Simulation summary

## hexagonal delafossite CuO2Y, -2.4% equibiaxial strain in (10-10)
r2SCAN results
strain energy: 15.72 meV per atom
average of the two in-plane principal stresses (tension taken as positive): -6.836 GPa

## ordered Sc0.625Ga0.375N (C222)
mBJ results
median photon energy hν for optical transitions: 6.277 eV

## CaF2 (Fm-3m), +1.5% equibiaxial strain in (110)
HSE03 results
effective mass of electrons: 0.55 m0

## AgAuCu2In (R3m)
WC results
remark: doubtful: it includes the strain energy of another functional's geometry
formation enthalpy: 0.12 eV per atom

## Nb3Si2 (P4/mbm)
MACE-MPA-0 (machine-learned potential) results
atomic volume: 15.7 Å³ per atom

## ordered Hg0.6Zn0.4Se (Cm)
HSE06 results
computed smallest valence-to-conduction band gap at the same k-point: 0.630 eV

## Ti2WGe2 (P4/mbm)
PBEsol results
computed energy gap: 0.00 eV

## RhPb2 (Fddd)
r2SCAN results
density: 12.68 g/cm³
mean nearest-neighbour distance: 2.837 Å
cell parameter a: 5.614 Å
b-axis length: 10.52 Å
cell parameter along the c axis: 18.36 Å
mean distance between the lead site and the 4 closest atoms: 2.916 Å